Computed values

r2SCAN run on La5PSe4 (space group I4/mmm), (110) face, 9.0 Å film finished: mean distance to the nearest neighbour = 2.957 Å, distance between the film's outermost nuclei = 6.384 Å, shortest distance between two atoms = 2.850 Å
r2SCAN run on CrSnO2 (space group P6_3/mmc), substitutional aluminum on the chromium site, 1 in 8 finished: density of states within about 0.4 eV of the Fermi level = 0.123 states/eV per atom, spin polarisation near the Fermi level = 7.47 %, net spin moment of the cell = 20.68 μB, largest spin moment on one atom = 2.624 μB
PBEsol run on B3P2As (space group P3m1), neutral P vacancy (site 1 of 2), 24-atom cell (remark: doubtful: the cell, or its vacuum, may be too small for this result) finished: net spin moment of the cell = 1 μB, largest spin moment on one atom = 0.128 μB
RS-DDH run on cotunnite-type MnF2, neutral manganese-site vacancy, 24-atom cell (remark: not the ground state; doubtful) finished: calculated widest gap near the Fermi level = 3.386 eV [lab value: undoped MnF2 (phase not stated): band gap = 9.9 eV (polymorph uncertain)]
MS1 run on hexagonal LaH3O3 (space group P63/m), (0001) surface, 5.7 Å film finished: surface energy = 0.6 J/m²
PBEsol run on SrZn2GeSi (space group I4mm), neutral germanium-on-silicon antisite defect, 25-atom cell finished: density of states within about 0.4 eV of the Fermi level = 0.227 states/eV per atom
BEEF-vdW run on Ta4GeSi (space group P4/mcc), (101) surface, 7.9 Å film finished: work function = 4.3 eV
HISS run on AuAg2Sn (space group I-4m2) finished: density of states within about 0.4 eV of the Fermi level = 0.195 states/eV per atom
PBEsol run on FeCo3B4 (space group Cm) finished: volume = 8 Å³ per atom
revTPSS run on rutile TiO2 (space group P42/mnm) finished: hole mass (harmonic mean over directions) = 2.882 m_e [lab value: TiO2 (anatase, I41/amd): hole mass = 0.8 m_e]
HSE06 run on LaCN2F (space group Cmcm), substitutional phosphorus on the nitrogen site, 1 in 20 finished: lattice constant a = 3.843 Å, lattice constant b = 9.083 Å, lattice constant c = 7.943 Å, mean distance from the doped site to its nearest neighbour = 1.630 Å, change in volume per atom = 4.557 %
r2SCAN run on A15 Cr3Rh (space group Pm-3n) finished: density of states within about 0.4 eV of the Fermi level = 1.379 states/eV per atom